Computed values

[PBEsol] Cd5HgS3Se3 (space group Cm, monoclinic), +3% (001) biaxial strain: calculated band gap = 0.34 eV
[HSE06@PBE] GeBi4Te7 (space group P-3m1), +1% biaxial strain in the (0001) plane (remark: doubtful: the step to a band edge, which was taken from another method's bands, may not hold here): calculated smallest direct gap = 0.587 eV [experiment: unstrained GeBi4Te7 (P-3m1): band gap 0.22 eV (0 K)]